Calculated properties

hexagonal perovskite Ba5Ta4O15, under uniaxial strain of +0.8% in the [1-100] direction by PBEsol -> frequency of the lowest Γ-point optical mode (negative values denote imaginary frequencies) 61.37 1/cm
LiNbO3-type ZnTiO3 (space group No. 161), (0001) in-plane biaxial strain of +3% by r2SCAN -> frequency of the lowest Γ-point optical mode (negative values denote imaginary frequencies) 114.8 1/cm, average electronic part of the relative permittivity 5.574, mean long-wavelength refractive index 2.361, Δn (ne − no) -0.218
ordered Cd0.875Hg0.125Te (space group No. 156) by r2SCAN -> frequency of the lowest Γ-point optical mode (negative values denote imaginary frequencies) 13.68 1/cm, κl,avg (300 K) 2.084 W m-1 K-1, κL (⊥ c, 300 K) 2.197 W m-1 K-1, lattice thermal conductivity κL along c at 300 K 1.857 W m-1 K-1, average κL at 300 K (isotopically pure) 2.101 W m-1 K-1
LaCoAl5 (space group No. 123), 6 GPa by optB88-vdW -> frequency of the lowest Γ-point optical mode (negative values denote imaginary frequencies) 119.0 1/cm